Simulation summary

Calculations on Pt₃O₈ (R3̄) with PBEsol (remark: without LO-TO splitting) yield a highest phonon wavenumber at q = 0 (without LO–TO splitting) of 680 cm⁻¹.

With PBEsol, we obtain for TiNbMoCu (F4̄3m) ((001) biaxial strain, ε = -0.5%) (remark: without LO-TO splitting) a highest phonon wavenumber at q = 0 (without LO–TO splitting) of 239 cm⁻¹.

Calculations on MgYCuP2 (P3m1) with PBEsol (remark: without LO-TO splitting) yield a highest phonon wavenumber at q = 0 (without LO–TO splitting) of 377 cm⁻¹.

Calculations on Hf₃Ru₂Pd (P4/mmm) with SevenNet-l3i5 (machine-learned potential) (remark: without LO-TO splitting) yield a highest phonon wavenumber at q = 0 (without LO–TO splitting) of 153 cm⁻¹.

With BEEF-vdW, we obtain for Cs₂PbCl₂At₂ (I4/mmm) (remark: without LO-TO splitting) a highest phonon wavenumber at q = 0 (without LO–TO splitting) of 98 cm⁻¹.

Calculations on SnHfO4 (Pmmm) (on the lattice of SnGeO4) with HISS (remark: without LO-TO splitting) yield a highest phonon wavenumber at q = 0 (without LO–TO splitting) of 1017 cm⁻¹.

Calculations on In₄GaP₂As₃ (R3m) with PET-OMat-S (machine-learned potential) (remark: without LO-TO splitting) yield a highest phonon wavenumber at q = 0 (without LO–TO splitting) of 309 cm⁻¹.

Calculations on YP₅ (P2₁/m) (+0.8% uniaxial deformation along [010]) with MACE-MPA-0 (machine-learned potential) (remark: without LO-TO splitting) yield a highest phonon wavenumber at q = 0 (without LO–TO splitting) of 367 cm⁻¹.